WC run on Ge5SnTe6 (space group P2/m) (remark: doubtful: it includes the strain energy of another functional's geometry) finished: formation energy from the elements = -0.1 eV per atom
B3PW91 run on BiInSe6Zn3 (space group R3) finished: computed Eg (direct) = 2.777 eV